r²SCAN predicts that GaAu₆Ag₅ (Immm, no. 71) has a 4p orbital population per Ga atom (occupied states) of 2.5 and an occupied Ga 4p band centre relative to E_F of -4.21 eV.
r2SCAN+U gives Ni₅Lu₃O₁₂ (Ia3̄d, no. 230) a 2p orbital population per O atom (occupied states) of 5.0 and an occupied O 2p band center relative to the valence band maximum of -3.11 eV.
r²SCAN gives Sc2ZrS3 (P63/mmc) a 3d orbital population per Sc atom (occupied states) of 2.0, an occupied Sc 3d band centre relative to E_F of -3.66 eV, a 4d orbital population per Zr atom (occupied states) of 3.1, an occupied Zr 4d band centre relative to E_F of -3.58 eV, a 3p orbital population per S atom (occupied states) of 4.7 and an occupied S 3p band centre relative to E_F of -5.80 eV.
r2SCAN+rVV10 gives SnK₂S₂ (P2₁/c, no. 14) a 3p orbital population per K atom (occupied states) of 6.0, an occupied K 3p band center relative to the valence band maximum of -13.79 eV, a 5s orbital population per Sn atom (occupied states) of 1.6, an occupied Sn 5s band center relative to the valence band maximum of -5.67 eV, a 5p orbital population per Sn atom (occupied states) of 2.0 and a 3p orbital population per S atom (occupied states) of 5.0.
r²SCAN gives RhNi₂Sb (P4/mmm, no. 123) a 3d orbital population per Ni atom (occupied states) of 8.9, an occupied Ni 3d band centre relative to E_F of -1.80 eV, a 4d orbital population per Rh atom (occupied states) of 8.5, an occupied Rh 4d band centre relative to E_F of -2.91 eV, a 5s orbital population per Sb atom (occupied states) of 1.6 and an occupied Sb 5s band centre relative to E_F of -10.89 eV.
r²SCAN predicts that tychite (Na₆Mg₂C₄O₁₆S) has a 2p orbital population per C atom (occupied states) of 1.4, an occupied C 2p band center relative to the valence band maximum of -5.84 eV, a 3p orbital population per S atom (occupied states) of 1.2, an occupied S 3p band center relative to the valence band maximum of -6.27 eV, a 2p orbital population per O atom (occupied states) of 4.9 and an occupied O 2p band center relative to the valence band maximum of -3.00 eV.
r²SCAN predicts that MoNbCsO₆ (P3, no. 143) has a 2p orbital population per O atom (occupied states) of 4.8 and an occupied O 2p band center relative to the valence band maximum of -1.91 eV.
r²SCAN predicts that Chevrel-phase Mo₆SrS₈ has a 4d orbital population per Mo atom (occupied states) of 5.1, an occupied Mo 4d band centre relative to E_F of -2.66 eV, a 3p orbital population per S atom (occupied states) of 4.6 and an occupied S 3p band centre relative to E_F of -3.74 eV.
r²SCAN predicts that L12 SnNi₃ (Pm3̄m, no. 221) has a 3d orbital population per Ni atom (occupied states) of 8.9, an occupied Ni 3d band centre relative to E_F of -1.71 eV, a 5s orbital population per Sn atom (occupied states) of 1.5, an occupied Sn 5s band centre relative to E_F of -8.46 eV, a 5p orbital population per Sn atom (occupied states) of 2.9 and an occupied Sn 5p band centre relative to E_F of -4.50 eV.
r2SCAN+rVV10 predicts that HfCs₂BrCl₅ (I4mm, no. 107) has a 5p orbital population per Cs atom (occupied states) of 6.0, an occupied Cs 5p band center relative to the valence band maximum of -6.11 eV, a 5d orbital population per Hf atom (occupied states) of 2.4, a 4p orbital population per Br atom (occupied states) of 5.5, an occupied Br 4p band center relative to the valence band maximum of -0.90 eV and a 3p orbital population per Cl atom (occupied states) of 5.5.
r2SCAN+U gives Ca2TaMoO6 (P21/m) a 5d orbital population per Ta atom (occupied states) of 2.4, an occupied Ta 5d band center relative to the valence band maximum of -5.60 eV, a 4d orbital population per Mo atom (occupied states) of 4.1, an occupied Mo 4d band center relative to the valence band maximum of -2.88 eV, a 2p orbital population per O atom (occupied states) of 5.1 and an occupied O 2p band center relative to the valence band maximum of -4.03 eV.
r2SCAN+rVV10 gives Bi₃RhMn (Cmmm, no. 65) a 6p orbital population per Bi atom (occupied states) of 3.2 and an occupied Bi 6p band centre relative to E_F of -3.03 eV.
r2SCAN+U predicts that MnCrTi3(PO4)6 (P1) has a 3p orbital population per P atom (occupied states) of 1.0, an occupied P 3p band center relative to the valence band maximum of -5.44 eV, a 2p orbital population per O atom (occupied states) of 5.0 and an occupied O 2p band center relative to the valence band maximum of -3.19 eV.
r²SCAN gives Rh₂ScB₂ (I4/mmm, no. 139) a 3d orbital population per Sc atom (occupied states) of 1.7, an occupied Sc 3d band centre relative to E_F of -2.81 eV, a 4d orbital population per Rh atom (occupied states) of 8.2, an occupied Rh 4d band centre relative to E_F of -3.44 eV, a 2p orbital population per B atom (occupied states) of 2.5 and an occupied B 2p band centre relative to E_F of -4.01 eV.
r²SCAN predicts that SmNaP₂S₆ (P2₁/c, no. 14) has a 5d orbital population per Sm atom (occupied states) of 1.7, a 3p orbital population per P atom (occupied states) of 2.9, a 3p orbital population per S atom (occupied states) of 4.6 and an occupied S 3p band center relative to the valence band maximum of -2.12 eV.
r²SCAN predicts that RuBaPoO₆ (P312, no. 149) has a 5p orbital population per Ba atom (occupied states) of 5.9, an occupied Ba 5p band center relative to the valence band maximum of -11.09 eV, a 4d orbital population per Ru atom (occupied states) of 5.5, an occupied Ru 4d band center relative to the valence band maximum of -4.20 eV, a 6p orbital population per Po atom (occupied states) of 1.5 and an occupied Po 6p band center relative to the valence band maximum of -5.27 eV.